G₀W₀@r²SCAN gives Rb2PdH2 [I4/mmm] (start: r²SCAN) a least direct gap by G0W0 from r2SCAN of 2.50 eV and an excess of the least direct gap over the band gap by G0W0 from r2SCAN of 0.19 eV.
G₀W₀@r²SCAN predicts that BaSi2S5 [Fd-3m] (start: r²SCAN) has a least direct gap by G0W0 from r2SCAN of 4.68 eV and an excess of the least direct gap over the band gap by G0W0 from r2SCAN of 0.06 eV.
G₀W₀@r²SCAN gives Ba2LuNbO6 [Fm-3m] a least direct gap by G0W0 from r2SCAN of 4.91 eV and an excess of the least direct gap over the band gap by G0W0 from r2SCAN of 0.00 eV.
G₀W₀@r²SCAN predicts that Na2C2 [Immm] has a least direct gap by G0W0 from r2SCAN of 6.30 eV and an excess of the least direct gap over the band gap by G0W0 from r2SCAN of 0.05 eV.